Computed values

[r²SCANh] LiMgHf2Ir2AlSn (R3m): calculated energy band gap = 2.02 eV
[DFT (r2SCAN)] Ti3BO (No. 62): shear elastic modulus = 139 GPa, Young's modulus = 340 GPa
[r²SCAN+rVV10] SbSiSe4 (No. 12), no spin: volume = 33.3 A^3/atom
[hybrid DFT (HSE06)] BiNbReO6 (No. 2): calculated energy band gap = 2.08 eV